DFT results

a-InGaZnO₄ at a low density of 5.53 g/cm³, In atom (neighbours O at 2.06, 2.07, 2.13, 2.20 and 2.40 Å; nearest metal Ga at 3.14 Å; 5.38 Å from the defect) at an O vacancy holding one H (charge 0; as H on metal; the missing O was bonded to 1 In, 1 Ga and 2 Zn; nearest metals Ga at 1.9 Å, Zn at 2.0 Å, In at 2.2 Å, Zn at 2.7 Å and Ga at 3.5 Å); r2SCAN (remark: a learned potential made the glass; it may ionize in a larger cell; this form is never the stable one in HSE06); net s spin on the atom (in its PAW sphere) 0.006 electrons; net p spin on the atom (in its PAW sphere) 0.001 electrons; net d spin on the atom (in its PAW sphere) 0.000 electrons